Simulation summary

Crystal & Case & Theory & Remark & ΔG(separated reactants → product complex) at 25 °C [kJ/mol] \\
\hline
aqueous cleavage of the Si-Si bond of Si(SiH3)(CH3)(OH)-SiH3 (a cluster model of silicon with carbon) by HF2⁻ & 3 additional explicit water molecules, 1 M etchant, associative mechanism & ωB97M-V/C-PCM//B3LYP-D4 & this method missed its lab check & -91.6 \\
Si–Si scission by OH⁻(aq) at SiH-Si in the Si(100) cluster model (dimer backbond, H-terminated Si9 cage) & 3 additional explicit water molecules, 1 M etchant, associative mechanism & ωB97M-V/C-PCM//B3LYP-D4 & this method missed its lab check & -63.0 \\
HF$_2$⁻-mediated B–N bond scission in the SiBN model cluster B(OH)$_2$-NHSiH$_3$ in water & 3 additional explicit water molecules, 1 M etchant, associative mechanism & DLPNO-CCSD(T)/CBS//B3LYP-D4 plus ωB97M-V/SMD solvation & this method missed its lab check & 9.0 \\
wet-etch reaction in which aqueous F⁻ breaks the Si-Si bond of silicon modeled as a SiH$_2$(OH)-SiH$_2$SiH$_3$ cluster & 3 additional explicit water molecules, 1 M etchant, associative mechanism & LC-ωPBE-D3(BJ)/SMD//B3LYP-D4 & this method missed its lab check & -45.5 \\
aqueous cleavage of the Ge-O bond of Ge(GeH3)3-OH (a cluster model of germanium) by HF2⁻ & 3 additional explicit water molecules, 1 M etchant, associative mechanism & ωB97M-V/C-PCM//B3LYP-D4 & this method missed its lab check & 11.7 \\
the aqueous cleavage of the Si-N bond of Si(NH2)2F-NHSiH3 (a cluster model of silicon nitride) by acetic acid & 3 further explicit waters, etchant at 1 mol/L, associative path & ωB97M-V/SMD//B3LYP-D4 & this method missed its lab check & -40.2 \\
hydrolysis of the Si–C bond of SiF$_3$-CH$_3$ (a low-k organosilicate cluster model) in aqueous solution & +2 explicit H2O, pure H2O, associative & ωB97M-V/SMD//B3LYP-D4 & this method missed its lab check & -60.6 \\
H$_2$F$_3$⁻-induced Si–O bond scission in Si(CH$_3$)(OH)$_2$–OSiH$_3$ (low-k OSG cluster model) in aqueous solution & 3 additional explicit water molecules, 1 M etchant, associative mechanism & LC-ωPBE-D3(BJ)/SMD//B3LYP-D4 & this method missed its lab check & 21.5 \\
the aqueous cleavage of the Si-N bond of Si(OSiH3)3-NHSiH3 (a cluster model of silicon oxynitride) by water (helped by H3PO4) & 3 further explicit waters, etchant at 1 mol/L, associative path & LC-ωPBE-D3(BJ)/SMD//B3LYP-D4 & this method missed its lab check & -21.7 \\
aqueous cleavage of the Si-N bond of Si(OH)3-NH2 (a cluster model of silicon nitride) by water (helped by NH4⁺) & 3 additional explicit water molecules, 1 M etchant, associative mechanism & PBE0-D3(BJ)/SMD//B3LYP-D4 & this method missed its lab check & -34.9 \\
OH⁻-mediated Ge–Si bond scission in the SiGe model cluster Ge(SiH$_3$)(OH)$_2$-SiH$_3$ in water & 3 additional explicit water molecules, 1 M etchant, associative mechanism & ωB97M-V/SMD//B3LYP-D4 & this method missed its lab check & -23.8 \\
Ge–O bond-breaking reaction in acid hydrolysis of SiGe oxide with H$_3$O⁺(aq), modeled by the Ge(OH)$_2$F-OSiH$_3$ cluster & 3 additional explicit water molecules, 1 M etchant, associative mechanism & PBE0-D3(BJ)/SMD//B3LYP-D4 & this method missed its lab check; probably too high, as the hydronium must stay beside the bond & 39.3 \\
HBr attack on an InCl$_2$(H$_2$O)-PH$_2$ cluster representing InP with In–P bond rupture in aqueous medium & with 3 extra waters treated explicitly, 1 mol L⁻¹ preassembled etchant, metal first coordinates the incoming group & r2SCAN-D4/SMD//B3LYP-D4 & this method missed its lab check; includes the metal's uptake of water; the metal may hold too few waters & -23.6 \\
HF attack on a Ti(OH)$_2$F-OTi(OH)$_3$ cluster representing TiO$_2$ with Ti–O bond rupture in aqueous medium & 3 additional explicit H₂O, etchant at 1 mol L⁻¹, path starting with binding of the new group at the metal center & PBE0-D3(BJ)/SMD//B3LYP-D4 & this method missed its lab check; includes the metal's uptake of water; the metal may hold too few waters; forms with a further bridge, which can be much lower, were left out & -4.7 \\
the aqueous cleavage of the Si-Si bond of SiH2(OH)-SiH2OH (a cluster model of silicon) by OH⁻ & 3 further explicit waters, etchant at 1 mol/L, associative path & LC-ωPBE-D3(BJ)/SMD//B3LYP-D4 & this method missed its lab check & -127.0 \\
Sn–O bond cleavage in Sn(OH)$_3$-OSn(OH)$_3$ (a cluster model of SnO$_2$) by H$_2$O$_2$ in aqueous solution with the reagent's O–O bond left intact & 3 additional explicit H₂O, etchant at 1 mol L⁻¹, path starting with binding of the new group at the metal center & PBE0-D3(BJ)/SMD//B3LYP-D4 & this method missed its lab check; includes the metal's uptake of water; the metal may hold too few waters; forms with a further bridge, which can be much lower, were left out & -27.2 \\
aqueous cleavage of the Si-Si bond of Si(SiH3)(NH2)(OH)-SiH3 (a cluster model of silicon with nitrogen) by OH⁻ & 3 additional explicit water molecules, 1 M etchant, associative mechanism & r2SCAN-D4/SMD//B3LYP-D4 & this method missed its lab check & -108.2 \\
Si(NH$_2$)$_2$F-NHSiH$_3$ + HF reaction in water (Si–N bond breaking, silicon nitride cluster model) & 1 further explicit water, etchant at 1 mol/L, associative path & r2SCAN-D4/SMD//B3LYP-D4 & this method missed its lab check & -89.1 \\
aqueous cleavage of the Si-Si bond of Si(AsH2)(SiH3)(OH)-SiH3 (a cluster model of silicon with arsenic) by OH⁻ & 3 additional explicit water molecules, 1 M etchant, associative mechanism & r2SCAN-D4/SMD//B3LYP-D4 & this method missed its lab check & -97.7 \\
Si–N bond cleavage in the silicon nitride cluster model Si(NH$_2$)$_3$-NH$_2$ by two HF molecules in aqueous solution & 3 additional explicit water molecules, 1 M preassociated etchant, associative pathway & r2SCAN-D4/SMD//B3LYP-D4 & this method missed its lab check & -128.1 \\
wet chemical oxidation of the Si-Sn bond in SiGeSn (cluster model SiH$_2$(OH)-SnH$_3$) by HO$_2$⁻ in water & stepwise oxidation mechanism, 3 additional explicit waters, etchant concentration 1 mol/L & PBE0-D3(BJ)/SMD//B3LYP-D4 & this method missed its lab check & -440.8 \\
HF attack on a Si(OSiH$_3$)$_3$-OH cluster representing SiO$_2$ with Si–O bond rupture in aqueous medium & 3 additional explicit water molecules, 1 M etchant, associative mechanism & ωB97M-V/SMD//B3LYP-D4 & this method missed its lab check & 12.0 \\
aqueous cleavage of the B-N bond of B(OH)2-NHB(NH2)2 (a cluster model of boron nitride) by H3PO4 & 3 additional explicit water molecules, 1 M etchant, associative mechanism & r2SCAN-D4/SMD//B3LYP-D4 & this method missed its lab check & -36.1 \\
aqueous cleavage of the Sn-O bond of Sn(OH)3-OZn(OH)(H2O)2 (a cluster model of an oxide of In, Ga, Zn or Sn, such as IGZO or ITO) by HF & 3 additional explicit H₂O, etchant at 1 mol L⁻¹, path starting with binding of the new group at the metal center & r2SCAN-D4/SMD//B3LYP-D4 & this method missed its lab check; includes the metal's uptake of water; the metal may hold too few waters; forms with a further bridge, which can be much lower, were left out & -96.8 \\
HF$_2$⁻-mediated Si–O bond breaking with NH$_4$⁺ participation in the SiO$_2$ model compound Si(OSiH$_3$)$_3$-OH in water & 3 additional explicit water molecules, 1 M preassociated etchant, associative pathway & r2SCAN-D4/SMD//B3LYP-D4 & this method missed its lab check & 0.5 \\
InCl$_2$(H$_2$O)-PH$_2$ + H$_2$O$_2$ reaction in water (In–P bond oxidation, cluster model of InP) & stepwise oxidation mechanism, 3 additional explicit waters, etchant concentration 1 mol/L & PBE0-D3(BJ)/SMD//B3LYP-D4 & this method missed its lab check; includes the metal's uptake of water; the metal may hold too few waters & -306.6 \\
scission of the Si-N bond of Si(NH$_2$)F$_2$-NHSiH$_3$ (a Si3N4 model cluster) by OH⁻ in aqueous solution & 3 additional explicit water molecules, 1 M etchant, associative mechanism & LC-ωPBE-D3(BJ)/SMD//B3LYP-D4 & this method missed its lab check & -58.6 \\
Ge-Ge bond-breaking attack of OH⁻(aq) on the Ge(GeH$_3$)$_2$(OH)-GeH$_3$ cluster model of germanium & 3 additional explicit water molecules, 1 M etchant, associative mechanism & LC-ωPBE-D3(BJ)/SMD//B3LYP-D4 & this method missed its lab check & 22.4 \\
aqueous cleavage of the In-O bond of In(OH)2(H2O)-OGa(OH)2(H2O) (a cluster model of an oxide of In, Ga, Zn or Sn, such as IGZO or ITO) by HF2⁻ & 3 additional explicit H₂O, etchant at 1 mol L⁻¹, path starting with binding of the new group at the metal center & r2SCAN-D4/SMD//B3LYP-D4 & this method missed its lab check; includes the metal's uptake of water; the metal may hold too few waters; forms with a further bridge, which can be much lower, were left out & -55.1 \\
HF attack on a Si(OH)$_2$F-OSi(OH)$_3$ cluster representing SiO$_2$ with Si–O bond rupture in aqueous medium & 3 additional explicit water molecules, 1 M etchant, associative mechanism & DLPNO-CCSD(T)/CBS//B3LYP-D4 plus ωB97M-V/SMD solvation & this method missed its lab check & 15.9 \\
H$_2$PO$_4$⁻-promoted Si–O bond hydrolysis of the SiO$_2$ cluster model Si(OH)$_3$-OSiH$_3$ in water & 3 additional explicit water molecules, 1 M etchant, associative mechanism & r2SCAN-D4/SMD//B3LYP-D4 & this method missed its lab check & 16.0 \\
hydrolytic Si–N scission by the acid H$_3$O⁺(aq) in a Si(NH$_2$)$_2$(OH)-NHSiH$_3$ cluster representing silicon nitride & no further explicit waters, etchant at 1 mol/L, associative path & PBE0-D3(BJ)/SMD//B3LYP-D4 & this method missed its lab check; with so few waters the separated reactants lie too high, so the etchant seems too reactive & -120.0 \\